DFT results

- InSbNAs (R3m, No. 160): GGA-PBEsol density of states within about 0.2 eV of the Fermi energy 0.339 states/eV per atom
- Ag2ScGe (P4/mmm): MS0 density of states within about 0.2 eV of the Fermi energy 0.509 states/eV per atom
- CrP (Cmcm, No. 63): HSE density of states within about 0.2 eV of the Fermi energy 0.584 states/eV per atom, Fermi velocity averaged over the Fermi surface 3.571 10⁵ m/s
- LuAuGe (P6_3mc, No. 186), +2% [1-100] uniaxial strain, lateral dimensions fixed: HSE density of states within about 0.2 eV of the Fermi energy 0.099 states/eV per atom
- YRhPO (P4/nmm): HSE density of states within about 0.2 eV of the Fermi energy 0.311 states/eV per atom
- Cr3Si (Pm-3n, No. 223), (110) plane strained biaxially by -3.6%, remaining dimensions unchanged: r²SCAN density of states within about 0.2 eV of the Fermi energy 0.587 states/eV per atom, strain-induced change in total energy 64.62 meV/atom, mean in-plane stress (negative in compression) -27.94 GPa
- In3BNSb3 (R3m, No. 160): r2SCAN+SOC density of states within about 0.2 eV of the Fermi energy 0.235 states/eV per atom
- Ti2Nb4N3 (Cm, No. 8): mBEEF density of states within about 0.2 eV of the Fermi energy 0.347 states/eV per atom